Computed values

| compound | symmetry | system | method | density of states within about 0.4 eV of the Fermi level [states/eV per atom] |
|---|---|---|---|---|
| Ti<sub>6</sub>Ba<sub>2</sub>O<sub>13</sub> | C2/m | Ti-site Lu (Lu<sub>Ti</sub>) (site 3 of 3), substitution level 1/12 | HSE06 | 0.113 |